Computed values

* Ra2TiTaO6 (No. 139): r2SCAN+U volume 14 Å³ per atom